First-principles data

β-Si3N4(0001) surface with 6.0 NH2 and 6.0 NH groups per nm², surface N atom (bonded to 2 H and Si, and to B of the adsorbate; donating an H bond to N; level with the adsorbate-free surface's top heavy atom) beside intact adsorbed BMe3, coverage 0.67 × 10¹⁴ cm⁻² by r²SCAN on r²SCAN+rVV10 geometries → Bader charge of N (ground state) -1.66 e, Bader charge of N (with the core hole, counting its charge) -1.48 e
α-cristobalite SiO2(101) with 4.9 single silanols per nm², N atom (in C16H41N4Nb; bonded to H, 2 C and Nb; donating an H bond to O; N-C 1.48 to 1.50 Å, N-Nb 2.29 Å) of reacted Nb(NtBu)(NEt2)3 (turned into C16H41N4Nb (with H2 from the slab, on O)), coverage 0.61 per nm² by r²SCAN on r²SCAN+rVV10 geometries (remark: other products may be lower) → Bader charge of N (ground state) -1.24 e, Bader charge of N (with the core hole, counting its charge) -1.21 e, adsorbate's gain of Bader electrons with the core hole (which overstates the charge transfer) 0.12
Si(100)-(2×1), with one NH2 and one H on each dimer, and every NH2 on the same side of the row, surface N atom (bonded to H and Si, and to Si of the adsorbate; donating an H bond to N; level with the adsorbate-free surface's top heavy atom) beside the adsorbed product of the step N-H* + SiMe3(NMe2) → N-SiMe3* + HNMe2, coverage 0.85 per nm² by r²SCAN on r²SCAN+rVV10 geometries (remark: the product may have lower forms) → Bader charge of N (ground state) -1.99 e, Bader charge of N (with the core hole, counting its charge) -1.61 e
(111) face of TiN with a full O adlayer, one-third H-capped, occupying the positions of the missing next N layer, N atom (in C8H27MoN4; bonded to 2 C and Mo) of reacted Mo(NMe2)4 (turned into C8H27MoN4 (with H3 from the slab, on O)), coverage 1.08 × 10¹⁴ cm⁻² by r²SCAN on r²SCAN+rVV10 geometries (remark: an idealized termination; other products may be lower) → Bader charge of N (ground state) -1.15 e
bare Rh(111), N atom (in H3N2; bonded to 2 H and N, and to Rh of the surface) of the adsorbed product of the step N2H4 → NHNH2* + H* (N2H4 dissociates at a bond to H), coverage 1.01 per nm² by r²SCAN on r²SCAN+rVV10 geometries (remark: the product may have lower forms) → Bader charge of N (ground state) -0.78 e, Bader charge of N (with the core hole, counting its charge) -0.97 e, adsorbate's gain of Bader electrons with the core hole (which overstates the charge transfer) 0.64
bare RuAl(110), N atom (bonded to H and 2 C, and to Al of the surface) of intact adsorbed pyrrole, coverage 1.00 per nm² by r²SCAN on r²SCAN+rVV10 geometries → Bader charge of N (ground state) -1.32 e, Bader charge of N (with the core hole, counting its charge) -1.26 e, adsorbate's gain of Bader electrons with the core hole (which overstates the charge transfer) 0.66
wurtzite GaN (P63mc), Be on Ga's site, charge -1, atom: N with 1 Be at 1.83 Å and 3 Ga at 1.93 Å, 1.8 Å from the defect by r²SCAN → Bader charge of N (ground state) -1.73 e, change in the Bader charge of N (from the perfect crystal) -0.12 e
gaseous tetramethylethylenediamine (tmeda), N atom (bonded to 3 C; one of 2 alike), free gas-phase molecule by r²SCAN on r²SCAN+rVV10 geometries → Bader charge of N (ground state) -1.13 e, Bader charge of N (with the core hole, counting its charge) -1.13 e
H_fcc/Ru(0001) at θ_H = 1, N atom (bonded to 2 C and Zr; one of 3 alike) of intact adsorbed Zr(NMe2)4, coverage 0.99 × 10¹⁴ cm⁻² by r²SCAN on r²SCAN+rVV10 geometries (remark: partly dissociated, with a bond stretched by over 18%; a bond of the surface opens; the hole is probably overscreened in this small cell; a charge-transfer final state, so the main line may lie higher) → Bader charge of N (with the core hole, counting its charge) -1.19 e, adsorbate's gain of Bader electrons with the core hole (which overstates the charge transfer) 0.56
Mo(110) surface with a 1/2 ML (2×1) oxygen overlayer in threefold sites, N atom (bonded to H and 2 C) of intact adsorbed imidazole, coverage 0.89 × 10¹⁴ cm⁻² by r²SCAN on r²SCAN+rVV10 geometries (remark: at best metastable, as a reacted form is lower) → Bader charge of N (ground state) -1.32 e, Bader charge of N (with the core hole, counting its charge) -1.25 e, adsorbate's gain of Bader electrons with the core hole (which overstates the charge transfer) 0.73
w-AlN, hafnium substitutional on aluminum (Hf_Al), charge +1, atom: N with 3 Al at 1.91 Å and 1 Hf at 2.05 Å, 2.0 Å from the defect by r²SCAN → Bader charge of N (ground state) -2.19 e, change in the Bader charge of N (from the perfect crystal) 0.21 e
bare CoSi2(111), ending in a Si-Co-Si trilayer, N atom (in C2CoNO3; bonded to O and Co) of reacted Co(CO)3(NO) (split into C2CoNO3 (on Co and Si) and CO (on Co)), coverage 0.91 per nm² by r²SCAN on r²SCAN+rVV10 geometries (remark: other products may be lower) → Bader charge of N (ground state) 0.25 e, Bader charge of N (with the core hole, counting its charge) -0.33 e, adsorbate's gain of Bader electrons with the core hole (which overstates the charge transfer) 0.96
clean NiAl(110) surface, N atom (in C6H18N3Si; bonded to 2 C and Si) of reacted SiH(NMe2)3 (split into C6H18N3Si (on Al and Ni) and H (on Ni)), coverage 1.08 × 10¹⁴ cm⁻² by r²SCAN on r²SCAN+rVV10 geometries (remark: other products may be lower; the hole is probably overscreened in this small cell) → Bader charge of N (with the core hole, counting its charge) -1.32 e, adsorbate's gain of Bader electrons with the core hole (which overstates the charge transfer) 0.63
gaseous benzotriazole, N atom (bonded to 2 N), isolated molecule by r²SCAN on r²SCAN+rVV10 geometries → Bader charge of N (ground state) -0.08 e, Bader charge of N (with the core hole, counting its charge) -0.31 e
Cu (Fm-3m), nitrogen interstitial defect (N_i), ground-state configuration, N adjacent to 6 Cu by r²SCAN → Bader charge of N -1.18 e, Bader volume of N 8.3 Å³
4H-SiC(0001) with a monolayer of OH (one on each top Si site), N atom (in C5H9N2, which has no bond to the surface; bonded to 3 C; one of 2 alike) of reacted 1,3-dimethylimidazol-2-ylidene (turned into C5H9N2 (with H from the slab, with no bond to the surface)), coverage 1.02 × 10¹⁴ cm⁻² by r²SCAN on r²SCAN+rVV10 geometries (remark: an idealized termination; other products may be lower) → Bader charge of N (ground state) -1.34 e, range of the initial-state N 1s shifts over the like atoms (highest less lowest) 0.05 eV
clean MgO(100) surface, N atom (in C2H6N; bonded to 2 C, and to Mg of the surface) of the adsorbed product of the step SiMe3(NMe2) → SiMe3* + NMe2*, coverage 0.71 × 10¹⁴ cm⁻² by r²SCAN on r²SCAN+rVV10 geometries (remark: the product may have lower forms) → Bader charge of N (ground state) -1.29 e, Bader charge of N (with the core hole, counting its charge) -1.21 e, adsorbate's gain of Bader electrons with the core hole (which overstates the charge transfer) 0.13